Simulation summary

Compound & System & Method & Remark & Result \\
\hline
amorphous InGaZnO4 (cooled at 270 K/ps) & O atom (bonded to 4 In and 1 Zn at 2.11 to 2.52 Å), defect-free, quenched sample 8 & DFT-r2SCAN & such values missed their lab check; a learned potential made the glass & C_Q (e²qQ/h) of ¹⁷O 3.94 MHz; EFG asymmetry parameter η 0.22 \\
4-atom Ti cluster on the bare, p(2×2)-reconstructed Si(100) surface with buckled dimers & lowest form found, unreacted with the surface & r²SCAN+rVV10 & this method missed its lab check; may include a change of the surface itself; an atom lies within the surface; a much lower form may have been missed; the flat form isn't level & energy gain per atom on clustering of isolated adatoms (positive if clustering is favourable) -0.12 eV; energy per atom relative to the bulk metal -0.09 eV; cohesive energy per atom of the adsorbed cluster, including its bonding to the surface, vs. free atoms (positive = bound) 4.96 eV \\
α-cristobalite SiO$_2$(101) surface with 2.4 OSi(CH3)3 and 2.4 OH groups per nm² & C atom (in a molecule with no bond to the surface; bonded to H and 2 O) of intact adsorbed HCOOH, coverage 0.61 per nm² & HSE06 ΔSCF on r²SCAN+rVV10 geometries & not checked against measurements; one of several forms of this termination; at best metastable, as a reacted form is lower; less sure, as electrons probably drifted into a level that the hole pulls down & ΔBE(C 1s) vs. C bonded to H and 2 O in HCOOH(g) -1.30 eV \\
the reaction CHCHO* → HCO* + CH* on Ru(0001) & - & harmonic transition-state theory on r²SCAN+rVV10//rev-vdW-DF2 & the same calculation in rev-vdW-DF2 missed its lab check on barriers & log10 of the forward rate constant in s⁻¹ at 200 °C 8.4; log10 of the forward rate constant in s⁻¹ at 300 °C 9.2; log10 of the forward rate constant in s⁻¹ at 400 °C 9.7; log10(k$_{rev}$/s⁻¹) at 300 °C, per site at unit coverages 6.0 \\
a free-standing (210) film of 8 cation layers cut from antipolar orthorhombic (Pbca) HfO2 & indexed on a 10.0 × 5.2 × 5.0 Å cell, bare & one-shot HSE06 on r²SCAN+rVV10 orbitals and geometries & not checked against measurements; the k-mesh can miss a band edge & ionization energy averaged over both surfaces 6.67 eV; electron affinity averaged over both surfaces 1.42 eV; computed band gap E$_g$ (counting any surface states) 5.25 eV \\
Mo(C$_6$H$_6$)(CO)$_3$/Mo(110) adsorption system & - & rev-vdW-DF2 & - & ZPE change on adsorption -0.07 eV; net adsorbate charge (Bader partitioning of the electron density) -2.74 e; change in work function due to adsorption of one adsorbate per 1.75 nm² -0.91 eV; highest harmonic vibrational frequency of the adsorbate 3120 cm^-1 \\
wurtzite ZnO & oxygen divacancy (VO–VO), charge +2, atom: Zn with 2 O at 1.95 to 1.96 Å and 3 Zn at 2.63 to 2.74 Å, 1.5 Å from the defect & HSE06 ΔSCF on r²SCAN geometries & such values missed their lab check, which had only other elements & Zn 2p core-level shift (CLS) referenced to the ideal bulk crystal 1.90 eV \\